triclinic Zn4Si4Bi6SbP (space group P1) | PBEsol+U (remark: doubtful: it includes the strain energy of another functional's geometry) | energy of mixing from Zn2Si2Bi3Sb and Zn2Si2Bi3P in the C2 structure 7.597 meV/atom
Hf4Ni7PdSn4 (space group P-43m) | HSE | formation energy -0.60 eV/atom
monoclinic AuCNS (space group C2/c) | AM05 (remark: doubtful: it includes the strain energy of another functional's geometry) | formation energy 0.41 eV/atom
orthorhombic La4Y4SnGe3O2 (space group Amm2) | GAM (remark: doubtful: it includes the strain energy of another functional's geometry) | energy of mixing from La2Y2Sn2O and La2Y2Ge2O in the I4/mmm structure 7.132 meV/atom
monoclinic Al8As3Sb5 (space group Pm), As_Sb^0 (site 1 of 4), 64 atoms/cell | optB86b-vdW | theoretical widest gap near the Fermi level 0.900 eV | theoretical gap between filled and empty levels 0.900 eV
tetragonal TiCuAl (space group I4mm), Va_Cu^0, supercell size: 27 atoms, reference: pure elements | SG4 | formation energy 1.27 eV
hexagonal Zr10Ga3Bi3 (space group P-62m) | LDA (remark: doubtful: it includes the strain energy of another functional's geometry) | formation energy -0.51 eV/atom
Sc10In3Sb3 (space group P-62m), neutral Sb vacancy, 32-atom cell, from the pure elements | HSE (remark: doubtful: it includes the strain energy of another functional's geometry) | formation energy 4.08 eV
tetragonal Nb4BSi (space group P4/mcc), vanadium incorporated on the Nb sublattice, site fraction 1/16 | r²SCAN (remark: doubtful: the cells may differ in a second way, such as a distortion that only some of them made, so their differences needn't come from the stated change) | density of states within about 0.4 eV of the Fermi level 0.489 states/eV per atom
cubic MgHfPtPd (110) (space group F-43m), 6.8-Å-thick slab | HISS | theoretical band gap 0.00 eV
tetragonal Nb4O5 (001) (space group P4_2/nmc), 4.8-Å-thick slab | r²SCAN | density of states within about 0.2 eV of the Fermi level 0.516 states/eV per atom
triclinic Sr2Ni3Pd3Sn (space group P1) | optB86b-vdW (remark: doubtful: it includes the strain energy of another functional's geometry) | energy of mixing from Sr2Pd6Sn and Sr2Ni6Sn in the C2/m structure 10.82 meV/atom
rhombohedral YZrP2 (10-10) (space group R-3m), 6.6-Å-thick slab | GGA-PBEsol | density of states within about 0.2 eV of the Fermi level 0.711 states/eV per atom
tetragonal Rb2HgGeSe4 (100) (space group I-4), 3.9-Å-thick slab | r²SCAN | ionization energy 5.46 eV
monoclinic Sn2Ge6Se3Te5 (space group Pm), Ga_Ge (site 3 of 6), Ga doping level: 16.7% | GGA-PBEsol | theoretical gap between filled and empty levels 0.000 eV
tetragonal La12Y3In (space group P4/mmm), Va_La^0 (site 1 of 5), 32 atoms/cell | r2SCAN+D3(BJ) (remark: doubtful: the cells may differ in a second way, such as a distortion that only some of them made, so their differences needn't come from the stated change) | density of states within about 0.4 eV of the Fermi level 1.284 states/eV per atom
tetragonal Y2Au3Al4Sn (space group P-4m2), Va_Al^0 (site 1 of 3), 40 atoms/cell | r²SCAN | mean outward shift of the defect site's first shell of neighbours -0.025 Å | largest shift of a host atom 0.040 Å
Nb6PtAg (space group Pm-3), Cu substituting for Pt, 1 in 4 | SevenNet-0 (machine-learned potential) | substitution energy 2.15 eV
orthorhombic BaSrAl2 (110) (space group Cmcm), 13.1-Å-thick slab | WC | density of states within about 0.2 eV of the Fermi level 0.978 states/eV per atom
monoclinic Sr3Al2Sn4 (space group C2/m) | r²SCAN | density of states within about 0.2 eV of the Fermi level 0.078 states/eV per atom
hexagonal Mg6MnGa2 (10-10) (space group P-62m), 13.9-Å-thick slab | MS1 (remark: not the ground state) | net magnetic moment 0.42 μB/atom
hexagonal Mg2IrAl3 (space group P6_3/mmc) | r²SCAN | lattice constant a 5.225 Å | lattice constant c 8.436 Å | density 5.358 g/cm³ | mean distance to the nearest neighbour 2.721 Å | shortest distance between two atoms 2.582 Å
triclinic Sn2TiTe3Se3 (space group P1) | LDA | density of states within about 0.4 eV of the Fermi level 0.619 states/eV per atom
monoclinic Ag2In2SSe3 (space group C2) | r²SCAN | volume 27.1 Å³/atom